{"compound": "Ba5SiO4Br6", "space_group": "No. 15", "method": "r²SCAN+rVV10", "hole mass (at 10° from the normal to the ab plane) [m_e]": 3.2, "hole mass (along b) [m_e]": 5.6, "hole mass (at 10° from a) [m_e]": 8.9}
{"compound": "BaMgSe2", "space_group": "No. 62", "method": "r²SCAN+rVV10", "hole mass (along a) [m_e]": 0.23, "hole mass (along b) [m_e]": 2.3, "hole mass (along c) [m_e]": 23}
{"compound": "Cs2KAlSb2", "space_group": "No. 72", "method": "r²SCAN+rVV10", "hole mass (along c) [m_e]": 0.66, "hole mass (along a) [m_e]": 1.2, "hole mass (along b) [m_e]": 5.4}
{"compound": "CdScPuO6", "space_group": "P-31c", "method": "DFT-r2SCAN", "hole mass (in the ab plane) [m_e]": 2.5, "hole mass (along c) [m_e]": 3.1}
{"compound": "ThGeO4", "space_group": "No. 88", "method": "DFT-r2SCAN", "hole mass (in the ab plane) [m_e]": 2.8, "hole mass (along c) [m_e]": 4.7}
{"compound": "Tl2CrNpO8", "space_group": "No. 65", "method": "DFT-r2SCAN", "hole mass (along c) [m_e]": 2.3, "hole mass (along a) [m_e]": 2.8, "hole mass (along b) [m_e]": 8.6}
{"compound": "SrPuO2(TeO3)2", "space_group": "C2/m", "method": "r²SCAN+rVV10", "hole mass (along b) [m_e]": 9.0, "hole mass (at 19° from the normal to the bc plane) [m_e]": 26, "hole mass (at 19° from c) [m_e]": 42}
{"compound": "RbLiNbCl6", "space_group": "No. 163", "method": "r²SCAN+rVV10", "hole mass (in the ab plane) [m_e]": 15, "hole mass (along c) [m_e]": 44}